DFT results

Formula & Case & Theory & Remark & Core-level Ti 2p3/2 binding-energy shift (relative to the substrate's own line) [eV] \\
\hline
pristine TiN(100) & surface Ti atom (bonded to 5 N, and to Cl of the adsorbate; 0.1 Å below the adsorbate-free surface's top heavy atom; one of 3 alike) beside reacted SiMeCl3 (split into CH3Cl2Si (on Ti) and Cl (on Ti)), adsorbed at a surface density of 0.86 × 10¹⁴ per cm² & PBEsol ΔSCF on r2SCAN+rVV10 geometries & its lab check passed, but had no case like this; other products may be lower & 0.20 \\